The (11-20) surface of SnGeSTe (space group R3m) (4.1 Å film) was studied in DFT-PBE (remark: doubtful: it includes the strain energy of another functional's geometry), where its surface energy equals 0.12 J/m2.

The (10-10) surface of rhombohedral ScInN<sub>2</sub> (space group R-3m) (slab thickness = 4.7 Å) was studied in PET-OMAD-S (machine-learned potential), where its surface energy equals 2.61 J/m2.

Within PET-OMat-S (machine-learned potential), the (0 1 0) surface of orthorhombic CoNiGeSi (space group Pmc2<sub>1</sub>) (slab thickness = 17.8 Å) is found to have a surface energy of 1.88 J/m2.

Within SevenNet-l3i5+D3(BJ) (machine-learned potential), the (0 0 1) surface of orthorhombic HfO<sub>2</sub> (space group Pbca) (slab thickness = 5.0 Å) is found to have a surface energy of 1.81 J/m2.

Within DFT (LDA), the (001) surface of rock-salt YAs (space group Fm-3m) (17.5 Å film) is found to have a surface energy of 0.85 J/m2.

The (101) surface of tetragonal BaFe2As2 (space group I4/mmm) (7.5 Å film) was studied in DFT-PBEsol (remark: doubtful), where its surface energy equals 1.21 J/m2.

The (1 0 0) surface of orthorhombic Ti<sub>3</sub>MoN<sub>2</sub> (space group Imm2) (slab thickness = 8.3 Å) was studied in DFT-PBEsol (remark: doubtful: it includes the strain energy of another functional's geometry), where its surface energy equals 2.17 J/m2.

Within DFT-PBEsol, the (11-20) surface of trigonal SnSi<sub>2</sub>CGe<sub>2</sub> (space group P3m1) (slab thickness = 3.8 Å) is found to have a surface energy of 0.93 J/m2.

Within DFT-r2SCAN, the (100) surface of Mn2RuPtP2 (space group Pmn21) (7.3 Å film) (remark: doubtful: it includes the strain energy of another functional's geometry) is found to have a surface energy of 1.42 J/m2.

The (1 1 0) surface of Heusler MnAu<sub>2</sub>Al (slab thickness = 6.8 Å) was studied in PW91 (remark: doubtful: it includes the strain energy of another functional's geometry), where its surface energy equals 1.16 J/m2.

Within DFT-PBEsol, the (0001) surface of C40 HfSn<sub>2</sub> (slab thickness = 10.1 Å) is found to have a surface energy of 1.37 J/m2.

The (0 0 1) surface of epsilon-FeSi (space group P2<sub>1</sub>3) (slab thickness = 11.2 Å) was studied in MS2 (remark: doubtful: it includes the strain energy of another functional's geometry), where its surface energy equals 2.85 J/m2.

The (100) surface of Nb2WMo2 (space group C2/m) (13.0 Å film) was studied in DFT-PBEsol, where its surface energy equals 2.97 J/m2.

The (0 0 1) surface of frohbergite (FeTe<sub>2</sub>) (slab thickness = 7.7 Å) was studied in DFT-PBEsol, where its surface energy equals 1.09 J/m2.

Within PET-OMAD-S (machine-learned potential), the (0001) surface of ilmenite ZnSnO<sub>3</sub> (slab thickness = 9.4 Å) is found to have a surface energy of 0.46 J/m2.

The (1 1 0) surface of tetragonal CrTiHfN<sub>3</sub> (space group I4mm) (slab thickness = 6.5 Å) was studied in DFT (LDA) (remark: doubtful: it includes the strain energy of another functional's geometry), where its surface energy equals 1.70 J/m2.